* barium aluminum titanium oxide (BaAl2TiO6) in R-3, R-3 order with 33% unlike pairs: HSE06 calculated energy band gap 2.0 eV
* Hf2SnS4Se2 in P3m1, at 2 GPa: HSE06+D3 ΔV/V -6.869 %